Calculated properties

r²SCAN gives Zr3Ni6Zn2 in Im-3m an interband ε2 at 0.5 eV of 114, an interband ε2 at 0.75 eV of 72, an interband ε2 at 1 eV of 48, an interband ε2 at 1.25 eV of 39, an interband ε2 at 1.5 eV of 38 and an interband ε2 at 2 eV of 30.
r²SCAN predicts that Tl2F5 in C2/c has an interband ε2 at 0.5 eV of 2.4, an interband ε2 at 0.75 eV of 1.2, an interband ε2 at 1 eV of 0.94, an interband ε2 at 1.25 eV of 0.51, an interband ε2 at 1.5 eV of 0.26 and an interband ε2 at 2 eV of 0.08.
r²SCAN predicts that MgAu2In in P2/m has an interband ε2 at 0.5 eV of 48, an interband ε2 at 0.75 eV of 50, an interband ε2 at 1 eV of 59, an interband ε2 at 1.25 eV of 39, an interband ε2 at 1.5 eV of 38 and an interband ε2 at 2 eV of 20.
r²SCAN predicts that Sc2FeCu in P4/mmm has an interband ε2 at 3 eV of 9.5 and an interband ε2 at 5 eV of 6.6.